At the r²SCAN+rVV10 level, Tl<sub>4</sub>CePm<sub>3</sub>S<sub>8</sub> in R-3m shows a μ_Ce (excl. Pm 4f moments) of 0.99 μB.
According to r2SCAN, Na2CePmS4 in P2/m has a μ_Ce (excl. Pm 4f moments) of 0.99 μB.